Calculated properties

## H2 interstitial in melt-quenched amorphous InGaZnO4 (quench rate: 3 K/ps), mean of void-adjacent sites
HISS + transition-state theory with r2SCAN prefactors results
remark: a learned potential made the glass; not checked against measurements
log10 of the lowest-barrier hop's rate per second (charge 0, from H2 to one H on metal and a hydroxyl, at 100 °C): 3.8
log10 of the lowest-barrier hop's rate per second (charge 0, from H2 to one H on metal and a hydroxyl, at 250 °C): 6.2
log10 of the lowest-barrier hop's rate per second (charge 0, from H2 to one H on metal and a hydroxyl, at 400 °C): 7.5